With r²SCAN, we obtain for ordered Ba0.2Ca0.8O in R-3m, rhombohedral an enthalpy of formation of -3.06 eV atom⁻¹. Calculations on the As_Se defect in Ag2In2SSe3 in C2, monoclinic with the study of a defect (r2SCAN+rVV10, against HSE06's band edges) yield a defect formation energy (DFE) with EF at the center of the band gap, under defect-favoring growth conditions of 1.17 eV. With r²SCAN, we obtain for the (102) surface of Zn19S18 in P-4m2 (remark: may be polar) a surface energy of 0.62 J m⁻². With r²SCAN, we obtain for the (100) surface of HgGa2O4 in C2/m a surface energy of 0.81 J m⁻². With r²SCAN, we obtain for Mg2Sc2O5 (magnesium scandium oxide) in C2/c, monoclinic a net magnetic moment μ of 0.00 Bohr magnetons per atom. With r²SCAN, we obtain for Be2GaGe2N5 in Cmc2_1, orthorhombic an enthalpy of formation of -0.71 eV atom⁻¹. With GGA-PBEsol, we obtain for intermetallic CePt12 in I4/mmm, tetragonal a mass density of 19.24 g/cm^3 and a N(EF) of 1.16 per eV per atom. Calculations on LiCu4Sb (lithium copper antimonide) in F-43m, cubic with r²SCAN yield a mass density of 7.60 g/cm^3, a decomposition energy ΔEd (compound minus competing phases) of 61 meV atom⁻¹, a cohesive energy of 3.40 eV atom⁻¹ and a N(EF) of 0.08 per eV per atom. With r²SCAN, we obtain for Th3NpO8 in I-43m a volume of 14.3 Å^3/atom. Calculations on Al4Ge3Si4W6(001) surface in I4/mmm, tetragonal with r²SCAN yield a surface energy of 1.12 J m⁻². Calculations on La4NiO8 (lanthanum nickel oxide) in Cmmm, orthorhombic with r2SCAN+U yield a volume of 13.8 Å^3/atom. With r²SCAN, we obtain for BiNaO5Si in Pna2_1, orthorhombic a mass density of 4.79 g/cm^3, a decomposition energy ΔEd (compound minus competing phases) of 73 meV atom⁻¹ and a cohesive energy of 4.67 eV atom⁻¹.